Compound; Symmetry; Case; Method; Remark; Result
HfZn8; I4/mmm, No. 139; -; MACE-MPA-0 (machine-learned potential); -; V/N 15.5 Å3/atom
Ni2Cu3Al3(10-10) surface; P-62m, No. 189; 16.8 Å slab; GGA-PBEsol; -; workfunction 4.66 eV
BaH4O2Br2; C2/c; (001) surface, 7.6 Å film; r2SCAN meta-GGA; -; E_surf 0.21 J m⁻²
VCrPt6; P4/mmm; -; GGA-PBEsol; -; V/N 14.4 Å3/atom
Sb2STe2; Pm, No. 6; -; r2SCAN+rVV10; -; calculated band gap Eg 0.29 eV
Pt4Cu(10-11) surface; R-3m, No. 166; 4.7 Å slab; r2SCAN meta-GGA; doubtful: the cells may differ in a second way, such as a distortion that only some of them made, so their differences needn't come from the stated change; workfunction 5.82 eV
La3GeSe2; C2/m; -; HSE06 hybrid DFT; -; electronic DOS in a window of about ±0.4 eV centered on the Fermi energy 0.287 states/eV per atom
Sc2Fe3Ir; R-3m, No. 166; neutral Sc_Ir, supercell size: 24 atoms, reference: pure elements; HSE06 hybrid DFT; doubtful: it includes the strain energy of another functional's geometry; defect formation enthalpy ΔHf 4.52 eV
stannite Cu2HgGeS4; I-42m, No. 121; Ni_Hg, 1 of 4 replaced; DFT-LDA; doubtful: it includes the strain energy of another functional's geometry; energy of substitution 0.26 eV
ZrNi2Si; -; (10-10) film, about 10 Å thick (on the ordered crystal's own axes); GGA-PBEsol; -; "a 3.940 angstrom; lattice parameter b 8.052 angstrom; average distance from each atom to its closest neighbor 2.391 angstrom; thickness between the outermost atoms 8.819 angstrom"
Sr2Ni3; -; (110)-oriented film, about 9 Å thick, with barium in place of the outermost strontium; r2SCAN meta-GGA; -; workfunction 2.34 eV
Ir3Co; P-6m2, No. 187; -; r2SCAN meta-GGA; -; "a 2.699 angstrom; c-axis lattice parameter 8.594 angstrom"
NaCaClBr2; Cmcm, No. 63; -; r2SCAN meta-GGA; -; orientationally averaged effective hole mass (harmonic average) 1.423 m_e
Sr4CaTe5(110) surface; I4/mmm, No. 139; 9.8 Å slab; DFT-LDA; -; E_vac − E_VBM 4.56 eV
Al6AsSb5(100) surface; C2, No. 5; 19.3 Å slab; HSE06 hybrid DFT; -; CBM depth below vacuum 4.10 eV
Mg3Zn4S2Se5; R3m, No. 160; Sb_S (next to 4 Zn), 1 of 6 replaced; PET-OMat-S (machine-learned potential); -; energy of substitution 2.29 eV